According to DFT (r2SCAN), NiZn2 (Cmcm) has a formation energy per atom of -0.19 eV/atom.